Calculated properties

* Ge5SiN8 (R-3m), +1% biaxial strain in the (0001) plane: PET-OMat-S+D3(BJ) (machine-learned potential) E_strain 3.611 meV per atom, direction-averaged in-plane stress σip (positive for tension) 5.710 GPa
* C (Fd-3m), -3% uniaxial strain along [001], other dimensions held: LCBOP (force field) E_strain 17.57 meV per atom, uniaxial stress (tension positive) -33.45 GPa